Simulation summary

ScCd3AlO6 (space group R3m) by MACE-MPA-0 (machine-learned potential) -> lowest optical phonon frequency at Γ (imaginary shown as negative) 27.50 1/cm
CrC₂ (space group P6/mmm) by PBEsol+SOC (remark: not the ground state) -> net spin moment 0.7 μ_B/atom
Ni₃Co₄Pt₃ (space group P3m1) by GGA-PBEsol -> formation energy from the elements 0.0 eV per atom
alpha-Ti₃C₂Si, +1% biaxial strain in the (10-10) plane by r²SCAN -> cell parameter along the c axis 17.86 angstrom, mass density 4.444 g/cm3, ⟨dNN⟩ 2.207 angstrom, minimum first-shell coordination distance d_min of Ti 2.084 angstrom, distance from titanium to the furthest atom in its first coordination sphere 2.201 angstrom, out-of-plane strain normal to (101̄0) -0.485 % [measured: unstrained Ti3C2Si (312 MAX phase, P63/mmc): a = 3.067, c = 17.671 Å, density = 4.5 g/cm³]